Formula; Symmetry; System; Functional; Remark; Substitution energy [eV]
hexagonal AlZn₂Sr₄Si₅; P-6m2, No. 187; Ga substitutional on Zn, 1 in 6; PBEsol; doubtful: the cells may differ in a second way, such as a distortion that only some of them made, so their differences needn't come from the stated change; -0.41
Ba4Pd3; I-43d; Li substituting for Pd, 1 in 12; optPBE-vdW; doubtful: it includes the strain energy of another functional's geometry; 1.75
Pb5CdSe3Te3; P3m1; Sb substituting for Te (site 3 of 3), 1 in 12; PBEsol; -; 1.32
Mg2SiTe4; I-42m; Bi substituting for Si, 1 in 8; PBEsol; -; 0.91
tetragonal Ir₁₂VHf₃; P4/mmm, No. 123; Au substitutional on Ir (site 2 of 5), 1 in 24; mBEEF; doubtful: it includes the strain energy of another functional's geometry; 1.21
monoclinic InRbAs; C2/m, No. 12; Si substitutional on In, 1 in 12; PBEsol; doubtful; 0.94
trigonal Sn₄TiS₂Se₈; P3m1, No. 156; As substitutional on S (site 2 of 2), 1 in 6; HSE06+D3(BJ); doubtful: it includes the strain energy of another functional's geometry; 2.06
chalcopyrite zinc tin diphosphide; -; Si substitutional on P, 1 in 16; r2SCAN+rVV10; doubtful: it includes the strain energy of another functional's geometry; 1.64
orthorhombic Al₄Cu₂NiIr; Cmm2, No. 35; Ag substitutional on Ir, 1 in 4; PBEsol; -; 2.50
TlSe-type GaInTe₂; -; Cd substitutional on Ga, 1 in 8; PET-OMat-S (machine-learned potential); -; 0.27
tetragonal CuZr₄P; P4/mcc, No. 124; C substitutional on P, 1 in 4; r2SCAN; -; 3.06
cubic NiV₃; Pm-3n, No. 223; Zr substitutional on vanadium, 1 in 24; PBEsol; -; 0.72
tetragonal TlFe₂S₂; I4/mmm, No. 139; Ni substitutional on Fe, 1 in 10; PBEsol; -; 0.60
Sn3Ge3Si2; Pm; Sb substituting for Sn (next to 3 Ge and 1 Sn), 1 in 12; LDA; doubtful: it includes the strain energy of another functional's geometry; 0.48
Co2CuAl2; R-3m; Pt substituting for Co, 1 in 14; PBEsol; -; -1.14
TaS2; R-3m; Br substituting for S (site 2 of 2), 1 in 16; r2SCAN; doubtful: it includes the strain energy of another functional's geometry; 0.21